crystal; space group; method; ΔEf [eV atom⁻¹]
Nb4V2Ge3C3; C2/c; r2SCAN meta-GGA; -0.6
Cs2Ag2TiSe4; C222; r²SCAN+rVV10; -1.1
YMg3Ga2; Immm; r2SCAN meta-GGA; -0.3
HfIr2Si2; I4/mmm; r2SCAN meta-GGA; -0.9
Rb3YF6; I4/mmm; r2SCAN meta-GGA; -3.5
AgBiF4; I41md; r2SCAN meta-GGA; -2.0
Er3Ag3Ga8; Immm; r2SCAN meta-GGA; -0.5
ScCoZn11; C2/m; r2SCAN meta-GGA; -0.2